Computed values

Within r2SCAN meta-GGA, NbAl3 [I4/mmm] (D022 structure, in tension along [100], other stresses relaxed) (remark: past the first instability in r2SCAN) is found to have a strain perpendicular to both the pulling direction and [010] at 15% axial extension of 0.0 %, a strain perpendicular to both the pulling direction and [010] at 15.7% axial extension of 0.2 %, a strain perpendicular to both the pulling direction and [010] at 16.2% axial extension of 0.4 %, a strain perpendicular to both the pulling direction and [010] at 16.9% axial extension of 0.7 % and a strain perpendicular to both the pulling direction and [010] at 17.5% axial extension of 1.5 %. Within r2SCAN meta-GGA, an ordered alloy with Re on 1 of 16 W sites in W [Im-3m, no. 229] (neutral W15Re supercell, space group Pm-3m, uniaxial tension along [100], transverse stresses relaxed) is found to have an ε_trans along [010] at ε_axial = +1% of -0.3 %, an ε_trans along [010] at ε_axial = +2.5% of -0.7 %, an ε_trans along [010] at ε_axial = +5% of -1.3 %, an ε_trans along [010] at ε_axial = +7.5% of -2.0 %, an ε_trans along [010] at ε_axial = +10% of -2.8 % and an ε_trans along [010] at ε_axial = +12.5% of -3.6 %. Within r2SCAN meta-GGA, CdS [F-43m, no. 216] ([110] tensile deformation with full transverse and shear relaxation) is found to have an ε_trans along [001] at ε_axial = +1% of -0.8 %, an ε_trans along [001] at ε_axial = +2.5% of -2.0 %, an ε_trans along [001] at ε_axial = +5% of -4.3 %, an ε_trans along [001] at ε_axial = +7.5% of -6.7 %, an ε_trans along [001] at ε_axial = +10% of -9.4 % and an ε_trans along [001] at ε_axial = +12.5% of -12.2 %. An ordered alloy with Ta on 1 of 16 Ru sites in Ru [P63/mmc] (neutral Ru15Ta cell of symmetry P-6m2, in tension along [0001], other stresses relaxed) was studied in r2SCAN meta-GGA (remark: run without spin, though a magnetic state lies lower at the highest stress), where its strain perpendicular to both the pulling direction and [2-1-10] at 11.2% axial extension equals -2.0 %, its strain perpendicular to both the pulling direction and [2-1-10] at 12.5% axial extension equals -2.3 % and its strain perpendicular to both the pulling direction and [2-1-10] at 15% axial extension equals -2.8 %.